Simulation summary

Task: estimate the DFT-HSE06 result for the complex formed by a hafnium atom occupying an aluminum lattice site and interstitial hydrogen in alpha-aluminium oxide (charge -1, spin 1/2, about C1 symmetry, nucleus: Al with 6 O at 1.84 to 2.00 Å, 3.45 Å from the atom with the most spin).
Answer: quadrupole coupling constant CQ(²⁷Al) -5.41 MHz, EFG asymmetry parameter η 0.33, net spin within the atom's Voronoi cell 0.003 electrons, net s-electron spin within the atom's projector augmented-wave sphere 0.001 electrons, p-projected spin magnetization within the atom's PAW sphere 0.001 electrons and d-projected spin magnetization within the atom's PAW sphere 0.001 electrons

Task: estimate the DD-PBE0 on HSE06 geometries result for interstitial N next to interstitial N in wurtzite AlN (space group P63mc) (charge -1, spin 1/2, about C1 symmetry, nucleus: Al with 4 N at 1.82 to 1.90 Å, 4.18 Å from the atom with the most spin).
Answer: quadrupole coupling constant CQ(²⁷Al) -5.12 MHz and net spin within the atom's Voronoi cell 0.006 electrons